compound & system & functional & remark & surface energy (mean of both faces) [J/m2] & E − E(bulk monoclinic P21/c) [meV per cation] & abs(E$_{vac}$(top face) − E$_{vac}$(bottom face)) [eV] \\
\hline
T-phase (P42/nmc) HfO$_{2}$ (101) film with 5 layers of metal ions and vacuum on both sides & indexed with a = 3.6 Å, b = 3.6 Å, c = 5.2 Å, no adsorbates & r²SCAN on r²SCAN+rVV10 geometries & not checked against measurements; it may have no barrier to the lower form; only metastable & 1.32 & 514.6 & 0.00 \\